DFT results

r²SCAN+U gives V(PO$_4$)F [#2] a volume of 12 Å³/atom. r2SCAN predicts that La5Sn2Si2 [Cmce] has a resistivity times mean free path along worst axis of 194 ×10⁻¹⁶ Ω m² and a spin polarisation of current of 19 %.